Computed values

[r2SCAN molecular dynamics] pristine Si0.5Ge0.5(100) in the p(2×2) asymmetric-dimer configuration, recoil ejection of Si from the surface, one trajectory with 6.391 eV imparted along the outward normal to Si lying 0.88 Å below the uppermost atom and held to the surface by 3 Si-Ge bonds, 1.22 nm² surface cell at 0 K: height of the Si atom above its initial position at 8.21 fs = 0.53 angstrom, height of the Si atom above its initial position at 17.22 fs = 1.07 angstrom, height of the Si atom above its initial position at 25.4 fs = 1.51 angstrom, height of the Si atom above its initial position at 36.09 fs = 2.04 angstrom, height of the Si atom above its initial position at 49.08 fs = 2.56 angstrom, height of the Si atom above its initial position at 66.27 fs = 3.08 angstrom